Computed values

[r²SCAN] Ti2SiGe(100) surface (Pmn21), 9.2 Å thick: average nearest-neighbor distance = 2.494 Å, extent of the slab's atomic coordinates along the surface normal = 7.689 Å, closest atom–atom distance = 2.436 Å
[PBEsol] Al2PSb (P3m1), (11-20) surface, 8.2 Å film: average nearest-neighbor distance = 2.416 Å, extent of the slab's atomic coordinates along the surface normal = 7.265 Å, closest atom–atom distance = 2.318 Å
[PBE] C49 TiSi2(001) surface, 9.0 Å thick: average nearest-neighbor distance = 2.483 Å, extent of the slab's atomic coordinates along the surface normal = 7.415 Å, closest atom–atom distance = 2.375 Å
[PBEsol] BiF3(010) surface (Pnma), 3.6 Å thick: average nearest-neighbor distance = 2.179 Å, extent of the slab's atomic coordinates along the surface normal = 2.744 Å, closest atom–atom distance = 2.175 Å
[PBEsol] layered hexagonal AlN(11-20) surface, 6.6 Å thick: average nearest-neighbor distance = 1.881 Å, extent of the slab's atomic coordinates along the surface normal = 5.034 Å, closest atom–atom distance = 1.871 Å
[PBEsol] LaNi2Ge2 (I4/mmm), (100) surface, 4.2 Å film: average nearest-neighbor distance = 2.407 Å, extent of the slab's atomic coordinates along the surface normal = 2.582 Å, closest atom–atom distance = 2.344 Å
[r²SCAN] orthorhombic BaCl2(010) surface, 7.0 Å thick: average nearest-neighbor distance = 3.020 Å, extent of the slab's atomic coordinates along the surface normal = 6.262 Å, closest atom–atom distance = 2.973 Å
[PBEsol] L11 CuNi (R-3m), (11-20) surface, 8.7 Å film: average nearest-neighbor distance = 2.410 Å, extent of the slab's atomic coordinates along the surface normal = 7.404 Å, closest atom–atom distance = 2.348 Å
[PBEsol] TiO2(B), (100) facet, 5.8 Å thick: average nearest-neighbor distance = 1.843 Å, extent of the slab's atomic coordinates along the surface normal = 5.759 Å, closest atom–atom distance = 1.734 Å
[PBEsol] TaW, thin (100)-oriented layer, approx. thickness 8 Å, Nb instead of the outermost Ta: average nearest-neighbor distance = 2.670 Å, vertical distance between the top and bottom atoms = 6.298 Å, separation between a replacement atom and the closest atom in the rest of the thin film = 2.718 Å
[LDA] pyrite FeS2(001) surface, 7.9 Å thick (remark: doubtful): average nearest-neighbor distance = 2.133 Å, extent of the slab's atomic coordinates along the surface normal = 6.456 Å, closest atom–atom distance = 2.092 Å
[PBEsol] OsRuAl4 (C2/m), (100) surface, 12.5 Å film: average nearest-neighbor distance = 2.580 Å, extent of the slab's atomic coordinates along the surface normal = 10.96 Å, closest atom–atom distance = 2.571 Å
[PBEsol] TaNbAsP(010) surface (Imm2), 6.8 Å thick: average nearest-neighbor distance = 2.500 Å, extent of the slab's atomic coordinates along the surface normal = 5.583 Å, closest atom–atom distance = 2.456 Å
[PBE] SnSb(100) surface (P4/mmm), 15.5 Å thick: average nearest-neighbor distance = 3.013 Å, extent of the slab's atomic coordinates along the surface normal = 12.27 Å, closest atom–atom distance = 2.968 Å
[PBE] body-centered cubic W(110) surface, 6.8 Å thick: average nearest-neighbor distance = 2.697 Å, extent of the slab's atomic coordinates along the surface normal = 4.356 Å, closest atom–atom distance = 2.697 Å
[PBEsol] Ti3Cr2N5(100) surface (C2/m), 8.4 Å thick: average nearest-neighbor distance = 1.948 Å, extent of the slab's atomic coordinates along the surface normal = 7.243 Å, closest atom–atom distance = 1.864 Å
[PBEsol] GaAlNAs(11-20) surface (P3m1), 10.6 Å thick: average nearest-neighbor distance = 2.030 Å, extent of the slab's atomic coordinates along the surface normal = 10.24 Å, closest atom–atom distance = 1.841 Å
[PBE] alpha-Bi(11-20) surface, 4.6 Å thick: average nearest-neighbor distance = 3.072 Å, extent of the slab's atomic coordinates along the surface normal = 1.920 Å, closest atom–atom distance = 3.072 Å
[LDA] In2GaAs3(100) surface (I-4m2), 8.3 Å thick: average nearest-neighbor distance = 2.515 Å, extent of the slab's atomic coordinates along the surface normal = 6.853 Å, closest atom–atom distance = 2.413 Å
[PBEsol] RuNiAl2(110) surface (P4/mmm), 6.3 Å thick: average nearest-neighbor distance = 2.490 Å, extent of the slab's atomic coordinates along the surface normal = 4.235 Å, closest atom–atom distance = 2.414 Å
[rev-vdW-DF2] PbSiCSn (Pmm2), 2D sheet, 1 ML: average nearest-neighbor distance = 2.207 Å, vertical distance between the top and bottom atoms = 4.788 Å, unit cell dimension a = 3.117 Å, unit-cell parameter b = 3.424 Å
[r²SCAN] wurtzite ZnO(10-10) surface, 8.5 Å thick: average nearest-neighbor distance = 1.905 Å, extent of the slab's atomic coordinates along the surface normal = 6.554 Å, closest atom–atom distance = 1.851 Å
[r²SCAN] HgZnS2 (R3m), (11-20) surface, 4.0 Å film: average nearest-neighbor distance = 2.313 Å, extent of the slab's atomic coordinates along the surface normal = 2.561 Å, closest atom–atom distance = 2.247 Å
[PBE] LiInTe2 (P3m1), (11-20) surface, 6.9 Å film: average nearest-neighbor distance = 2.724 Å, extent of the slab's atomic coordinates along the surface normal = 5.183 Å, closest atom–atom distance = 2.654 Å